Crystal & Space group & Case & Functional & Remark & Result \\
\hline
hafnium zirconate & Pc & defect pair of a nitrogen-on-oxygen substitution and an yttrium-on-hafnium substitution, 0 charge state, polar o-phase, Hf and Zr ordered on alternate (001) planes, O site with O–Zr = 2.04–2.16 Å (×2) and O–Hf = 2.13 Å (×1) & DFT (r2SCAN) & such values missed their lab check, which had only other elements & initial-state Zr 3d core-level shift ΔE$_B$ with respect to the perfect crystal for the atom at 2.6 Å from the defect centre -0.30 eV; initial-state Zr 3d core-level shift ΔE$_B$ with respect to the perfect crystal for the atom at 2.8 Å from the defect centre -0.20 eV; initial-state Hf 4f core-level shift ΔE$_B$ with respect to the perfect crystal for the atom at 3.1 Å from the defect centre -0.12 eV \\
zircon-type ZrSiO$_4$ & - & defect pair of a fluorine-on-oxygen substitution and an yttrium-on-zirconium substitution, defect charge of 0 & DFT (r2SCAN) & such values missed their lab check, which had only other elements & initial-state Zr 3d core-level shift ΔE$_B$ with respect to the perfect crystal for the atom at 3.0 Å from the defect centre 0.22 eV \\